First-principles data

* 4H-silicon carbide (P6_3mc, no. 186), Al_{Si} defect, 4H polytype, Si(h) site, q = -1, no phonon-carrier scattering, defect concentration 1×10²⁰ cm⁻³, directionally averaged: PBEsol (partly with r2SCAN force constants) + T-matrix and Boltzmann transport (remark: the same calculation in r2SCAN missed its lab check on dopants that give free carriers; the defect's scattering is probably a little low) lattice thermal conductivity κL at 200 K 778 W/mK, lattice thermal conductivity κL at 400 K 247 W/mK, lattice thermal conductivity κL at 600 K 146 W/mK